| Crystal | Symmetry | Case | Functional | Remark | Formation energy [eV/atom] | expt. |
|---|---|---|---|---|---|---|
| Sn2Ge2STe3 | Cm | - | PET-MAD-S 1.6 (machine-learned potential) | - | -0.2 | - |
| K$_{2}$ZnZrSe$_{4}$ | #216 | - | PBEsol | doubtful: it includes the strain energy of another functional's geometry | -0.8 | - |
| stannite Cu2CdSnS4 | I-42m | - | SevenNet-l3i5 (machine-learned potential) | - | -0.4 | - |
| tungsten mononitride | #186 | - | LDA | doubtful: it includes the strain energy of another functional's geometry | -0.7 | WN (δ, WC-type, P-6m2): formation enthalpy -24.5 kJ/mol, or -0.127 eV/atom (298 K) |
| InGa$_{2}$P$_{2}$Sb | #119 | - | PBEsol | - | -0.2 | - |
| Ti$_{3}$Nb$_{2}$Cu$_{5}$ | #156 | - | PBEsol | - | 0.1 | - |
| HfTiW2O10 | Pmm2 | - | PBE | doubtful: it includes the strain energy of another functional's geometry | -2.6 | - |
| TaW | #129 | - | PET-OMAD-S (machine-learned potential) | - | -0.1 | - |
| CaReH$_{9}$ | #194 | - | LDA | - | -0.5 | - |
| MgZnO$_{2}$ | #156 | P3m1 order with 33% unlike pairs | PBE | - | -2.1 | - |
| cubic sodium selenoantimonate | #217 | - | PBEsol | doubtful: it includes the strain energy of another functional's geometry | -0.7 | - |
| Zr$_{4}$CSb$_{4}$ | #139 | - | PBEsol | - | 0.0 | - |